Simulation summary

orthorhombic SiSe2, boron atom occupying a silicon lattice site (B_Si) by HSE06 => (-/0) acceptor level above the valence band 0.80 eV, (-/0) acceptor level below the conduction band 1.90 eV
AgMg3Sr4 (No. 123), (001) slab, top layer a half-occupied layer of Ag, then Sr by r²SCAN => scalar surface stress ½ Tr f (positive if tensile) -1.2 N/m
zircon-type HfSiO4, fluorine atom occupying an oxygen lattice site neighboring a phosphorus atom occupying a silicon lattice site (F_O–P_Si) by r²SCAN (remark: some electrons of F_O–P_Si(-6) may be the host's own; F_O–P_Si(-6) may not be converged; the host may rearrange around F_O–P_Si(-6)) => metastable (6-/5-) transition level above the valence band 5.27 eV
high-pressure cubic PdF2, (110) slab, top layer a half-occupied layer of Pd2F2, then F, from the bulk band edges by HSE06 => E_vac − E_CBM 5.57 eV
ordered Mg0.5Hg0.5SiP2 (No. 82), aluminum atom occupying a magnesium lattice site (Al_Mg), in the growth that favours it most by r²SCAN with HSE06 band edges => formation energy ΔEf with the Fermi level at the center of the bandgap 0.14 eV
ordered WSe0.5S1.5 (No. 6), neutral tungsten vacancy (V_W), site 1b at 0.49 0.5 1.0, W-rich by r²SCAN+rVV10 => ΔEf 6.37 eV
CaMgGe (Pnma), (101) surface, ending in CaGe over Ca by r²SCAN => work function φ 2.75 eV
Ge2TeSe (Pm), (100) surface, ending in Ge over Se and, on the other side, ending in Te over Ge by r²SCAN+rVV10 => mean surface energy γ 0.56 J/m^2, average tensile surface stress (τ11 + τ22)/2 0.5 N/m